Computed values

MoPd12Al3 (P4/mmm) by r²SCAN -> mean Bader basin volume (Mo) 13.2 Å³, mean Bader basin volume (Pd) 16.5 Å³, mean Bader basin volume (Al) 7.5 Å³
MgTi<sub>3</sub>Ir<sub>4</sub> (R-3m, No. 166) by r²SCAN -> mean Bader basin volume (Mg) 4.8 Å³, mean Bader basin volume (Ti) 8.7 Å³, mean Bader basin volume (Ir) 22.0 Å³
ordered ReTe<sub>1.5</sub>S<sub>0.5</sub> (P-1, No. 2) by r2SCAN+rVV10 -> mean Bader basin volume (Re) 15.7 Å³, mean Bader basin volume (Te) 30.0 Å³, mean Bader basin volume (S) 22.5 Å³
SrPdGa11 (C2/m) by r²SCAN -> mean Bader basin volume (Sr) 19.7 Å³, mean Bader basin volume (Pd) 19.0 Å³, mean Bader basin volume (Ga) 18.7 Å³